Simulation summary

Compound & Symmetry & Case & Theory & Remark & Energy per atom referenced to the Aem2 atomic arrangement [meV per atom] \\
\hline
SSnTe & Pm, #6 & Pm order with 63% unlike pairs & OFR2 & doubtful: it includes the strain energy of another functional's geometry & -54.41 \\